orthorhombic Ge2HfO6Zr (Pmm2, orthorhombic); HSE06; calculated direct band gap: 2.973 eV
Li2BiSbO6 (R3), +1.6% biaxial strain in the (0001) plane; PW91; CBM effective mass: 0.45 m0
tetragonal FeRu (P4/nmm, tetragonal); PBEsol; volume per atom: 12.1 Å³ per atom
monoclinic Cu2In2S3Se (C2, monoclinic), ε_[010] = -0.5%, uniaxial; PET-OMAD-S+D3(BJ) (machine-learned potential); min. optical phonon freq. at Γ (imag. as negative): 57.77 cm-1
rhombohedral O2SSeSr2 (R3m, rhombohedral); PW91; calculated electronic band gap: 0.60 eV
SSe3Te2Zr3, 2D sheet; r2SCAN; mean NN distance: 2.696 Å; thickness between the outermost atoms: 3.384 Å; a-axis lattice constant: 3.865 Å; b: 20.07 Å; mean Zr-site bond distance (CN = 6): 2.750 Å
monoclinic Si4Ta3Zr (Pm, monoclinic); r2SCAN; crystal density: 9.865 g/cc; mean NN distance: 2.520 Å; a-axis lattice constant: 5.052 Å; b: 3.788 Å; unit-cell parameter c: 6.567 Å; lattice angle β of the conventional cell: 90.76 degrees
Ag3As (Pmm2); rev-vdW-DF2; DOS near EF (about ±0.2 eV): 0.316 states/eV per atom; mean Fermi speed: 7.159 10⁵ m/s
trigonal Ge2Sc2Te5 (P-3m1, trigonal), P-3m1 atomic arrangement with 14% mixed pairs; optB88-vdW (remark: doubtful: it includes the strain energy of another functional's geometry); energy difference ΔE with respect to the P-3m1 arrangement having 29% dissimilar-atom pairs: -12.16 meV atom⁻¹
vysotskite (palladium sulfide) (P42/m, tetragonal), pressurized to 3 GPa; HSE03; calculated electronic band gap: 0.67 eV; vs measured: PdS (P42/m): band gap 1.6 eV (approximate, n-type)
rhombohedral InO3Sc (R-3, rhombohedral); PBEsol; CBM effective mass: 0.43 m0
trigonal Al2AsGaSb2 (P3m1, trigonal); LDA; directionally averaged hole effective mass (harmonic mean): 0.119 m0; modulus of rigidity (Hill average): 35.83 GPa; VRH-averaged elastic modulus E: 89.91 GPa; C11: 114.9 GPa; C12: 37.31 GPa